Calculated properties

r2SCAN+rVV10 run on TaS2 [P63mc] finished: barrier to sliding = 1.48 meV/Å², barrier to sliding, at the harder gap if there are two = 1.48 meV/Å²
r2SCAN+rVV10 run on CsK₃Si₂As₄ [C2/m, no. 12] finished: shear modulus = 9 GPa, Young's modulus = 25 GPa
RPBE run on Ti₆O [P3̄1c, no. 163] finished: adsorption energy of H by RPBE = -1.01 eV
band alignment in G0W0 (on r2SCAN's bands) run on CsTa(PO4)2 [P-3], (0001) surface finished: ionisation energy by G0W0 at the most stable face = 7.76 eV, electron affinity by G0W0 at the most stable face = 1.01 eV
r²SCAN run on Sc₄AlN₃ [Pmmn, no. 59], (001) slab finished: work function = 2.74 eV
r2SCAN+rVV10 run on Sr₂HfSe₄ [Pbam, no. 55] finished: bulk modulus = 51 GPa
r²SCAN run on ordered Hf₁.₅Ti₀.₅N [Amm2, no. 38] finished: net moment = 0.00 μB per atom
r²SCAN run on Zr₃Tl₂B₄ [R3̄m, no. 166] finished: volume = 16.2 Å³ per atom
r2SCAN+rVV10 run on molybdenum dioxide (MoO₂) [R3m, no. 160] finished: theoretical band gap = 0.70 eV
r²SCAN run on BaLaZr₃Os₂SnS [P4/nmm, no. 129] (remark: the magnetic order is undecided) finished: largest atomic moment = 0.25 μB, magnetisation = 0.00 T, size of the spin polarisation at Fermi level = 37 %, lead of parallel spins over the best other order = -6 meV per magnetic atom
r2SCAN+rVV10 run on MgIn₂ [I4/mmm, no. 139], (103) slab (remark: perhaps lowered by a distortion) finished: surface energy = 0.57 J/m²
r²SCAN run on Li11(PO4)4 [P21/m] finished: bulk modulus = 66 GPa
r²SCAN run on Ni3Si [P63/mmc], (20-21) surface, no spin finished: surface energy = 2.25 J/m²
r2SCAN+rVV10 run on CsGa₃Th₃Te₃ [P3̄1m, no. 162] finished: theoretical band gap = 0.00 eV
r²SCAN run on gamma-SrRh₂As₂, (001) slab finished: surface energy = 0.67 J/m²
r²SCAN run on NaLi₂Hf₆B₁₄ [R3̄m, no. 166] finished: density = 8.19 g/cm³, cohesive energy = 6.48 eV/atom, states at Fermi level = 0.078 per eV per atom